## rhombohedral CsAuF6 (R-3), -2% biaxial strain in the (10-10) plane
PBEsol results
lowest zone-center optical phonon frequency (negative if imaginary): 49.88 cm⁻¹
mean electronic dielectric constant ε_∞: 2.515
polarization-averaged long-wavelength refractive index: 1.586